DFT results

With r2SCAN meta-GGA, we obtain for diffusion of interstitial silver in hexagonal Hf (hafnium) (P63/mmc) (remark: not checked against measurements; too small to resolve in some methods; activation energies built on it missed their lab check) a migration barrier in all three dimensions of 0.14 eV.
With r2SCAN meta-GGA, we obtain for cleavage through a sheet of N on Si sites in the (001) plane of tetragonal MoSi2 (molybdenum disilicide) (I4/mmm) (C11b structure, N sheet of 2.44 nm⁻² or 1 per 4 primitive surface cells, uncharged cell, fracture plane between atomic layers spaced 1.33 Å, Si outermost on each face) a cohesive stress at a rigid separation of 0.25 Å of 22.7 GPa, a cohesive stress at a rigid separation of 0.45 Å of 28.7 GPa, a cohesive stress at a rigid separation of 0.57 Å of 29.5 GPa, a cohesive stress at a rigid separation of 0.65 Å of 29.2 GPa, a cohesive stress at a rigid separation of 0.9 Å of 25.8 GPa and a cohesive stress at a rigid separation of 1.4 Å of 14.7 GPa.
With r2SCAN+rVV10, we obtain for HF-dosed m-WO3(001), initially clean, at an uptake of 5.5 HF nm⁻² (A = 1.08 nm² per surface cell) an energy of the highest occupied electronic state in the slab's upper half, with the vacuum level at zero of -8.31 eV and a LUMO energy of the top half of the slab with respect to the vacuum level of -6.10 eV.
Calculations on Si on Al's site next to Zn on Al's site in wurtzite AlN (P63mc) (charge 0, C1 symmetry, atom: the defect's Si, with 4 N as neighbours) with HSE06 at r2SCAN's lattice yield a highest single-atom vibrational wavenumber with all other atoms frozen of 591 cm-1.